- gas-phase dissociative ionization e⁻ + Mo(CO)3(CNMe) → Mo(CO)3 + CNMe⁺ + 2 e⁻, CNMe: methyl isocyanide: B2GP-PLYP-D3(BJ)//ωB97X-D3(BJ) (remark: not checked against measurements) thermochemical onset at 0 K 13.15 eV
- CH3CH2CH3(a) → CH3CH2CH2(a) + H(a) on the Ru(0001) facet: harmonic transition-state theory on optB88-vdW//rev-vdW-DF2 (remark: the same calculation in rev-vdW-DF2 missed its lab check on barriers) log10(kf/s⁻¹) at 200 °C 5.7, log10(kf/s⁻¹) at 300 °C 6.8, log10(kf/s⁻¹) at 400 °C 7.7, log10 of the reverse rate constant in s⁻¹ at 300 °C, per site at unit coverages 6.7, log10 of the reactive sticking coefficient at 300 °C -4.3
- a-InGaZnO4, In atom (bonded to 5 O; 3.15 Å from the defect) at an O vacancy holding one H (charge +1; as H on metal; the missing O was bonded to 1 In, 1 Ga and 2 Zn; nearest metals Ga at 1.9 Å, Zn at 2.3 Å, Zn at 2.4 Å, In at 2.5 Å and Zn at 3.2 Å): r²SCAN (remark: such values missed their lab check, which had only other elements; a learned potential made the glass) ¹¹⁵In nuclear quadrupole coupling constant (C_Q) 314 MHz, EFG asymmetry parameter η 0.48
- adlayer of dmap on Al-terminated θ-CuAl2(001), 1.83 nm² cell, dmap: 1-dimethylamino-2-propoxide: rev-vdW-DF2 (remark: not checked against measurements) average formation energy ΔE_form per adsorbed species at 0.5 adsorbates/nm², with gaseous CH4, H2O, NH3 and H2 as references 2.08 eV, average formation energy ΔE_form per adsorbed species at 1.1 adsorbates/nm², with gaseous CH4, H2O, NH3 and H2 as references 2.15 eV, average formation energy ΔE_form per adsorbed species at 1.6 adsorbates/nm², with gaseous CH4, H2O, NH3 and H2 as references 2.30 eV, average formation energy ΔE_form per adsorbed species at 2.2 adsorbates/nm², with gaseous CH4, H2O, NH3 and H2 as references 2.44 eV, average formation energy ΔE_form per adsorbed species at 2.7 adsorbates/nm², with gaseous CH4, H2O, NH3 and H2 as references 2.59 eV, average formation energy ΔE_form per adsorbed species at 3.8 adsorbates/nm², with gaseous CH4, H2O, NH3 and H2 as references 2.98 eV
- SiH2Br* → SiHBr* + H* on the Si-terminated TaSi2(10-12) surface: optB88-vdW//rev-vdW-DF2 (remark: the same calculation in rev-vdW-DF2 missed its lab check; further bonds break past the saddle) transition-state energy relative to the adsorbed reactant 0.06 eV
- Ta4N5 (I4/m), r2SCAN structure: LAK + Boltzmann transport with a constant mean free path (remark: the same calculation in r2SCAN missed its lab check; so anisotropic that a polycrystal's value can lie far from the mean) weak-field ordinary Hall coefficient at 295 K with the magnetic field along the a axis -2.39 ×10⁻¹⁰ m³/C, low-field ordinary Hall coefficient RH at 295 K for B ∥ c -14.9 ×10⁻¹⁰ m³/C, 295 K ordinary Hall coeff. (low field, avg. over directions, − for electrons, + for holes) -6.55 ×10⁻¹⁰ m³/C
- α-tellurium dioxide (P41212), Al at an interstitial site (Al_i): r2SCAN with HSE06 band edges (remark: a lower state may be missing; such peaks were too low in GaN) peak emission energy Eem for electron capture at charge +2 (if radiative) 1.52 eV
- free-standing (100) slab of monoclinic (P21/c) Hf0.5Zr0.5O2 with 6 cation layers, Hf/Zr alternating plane by plane, after adsorption of 4 H2O per side per 27 Å² cell: r2SCAN+rVV10 (remark: not checked against measurements) E − E_ref (ref.: bulk monoclinic P21/c with isolated H2O at 0 K) -275.5 meV per cation
- silicon carbide (P63mc), 4H, triaxial tension, σ1 = σ2 = σ3: PBEsol hydrostatic tensile stress at a mean linear strain of 12% 37.6 GPa, hydrostatic tensile stress at a mean linear strain of 14% 38.7 GPa, hydrostatic tensile stress at a mean linear strain of 16% 38.9 GPa, hydrostatic tensile stress at a mean linear strain of 18% 38.6 GPa, hydrostatic tensile stress at a mean linear strain of 20% 37.8 GPa
- wurtzite Al0.75Sc0.25N with Gd on 16.7% of the cation sites, stress-free, one quasi-random Al28Sc12Gd8N48 cell: r2SCAN+rVV10 volume per cation 24.83 Å3, c/a 1.522, average internal parameter u 0.3972
- Ti adatom on Al-terminated L10 TiAl(001), most stable bulk-truncated termination: RPBE (remark: the same calculation in r2SCAN missed its lab check on pure metals' adatoms; its lowest form is Ti on Al's site plus Al adatom; uses lower magnetic states in which it wasn't relaxed) barrier height for migration 1.54 eV, activation energy for diffusion (formation + migration), stoichiometric crystal at 300 °C 2.04 eV, migration barrier counted from the lowest metastable state on its path 0.88 eV
- rearranged form of bare β-Ga2O3(010), after replacing 5.1 O per nm² by 2 Br each, reaction O(surface) + Br2(g) → 2 Br(surface) + 1/2 O2(g), 1.37 nm² cell: HSE06//r2SCAN+rVV10 (remark: not checked against measurements; a rebuilt layer, which a real surface needn't reach) mean differential reaction energy over the range from zero to this coverage -0.19 eV